At the a dielectric-dependent hybrid with spin–orbit coupling level, β-Al1.5Ga0.5O3/β-Al1.25In0.25Ga0.5O3 on β-Al1.25In0.25Ga0.5O3(−201) shows an electron barrier from the first layer into the second of -0.464 eV, a calculated first layer's gap of 6.774 eV and a calculated second layer's gap of 6.013 eV. According to HSE06 with spin–orbit coupling, InAs/Al0.4375Ga0.5625Sb on Al0.4375Ga0.5625Sb(001) has an electron barrier from the first layer into the second of 1.256 eV, a hole barrier from the first layer into the second of -0.358 eV, a calculated first layer's gap of 0.227 eV and a calculated second layer's gap of 1.125 eV.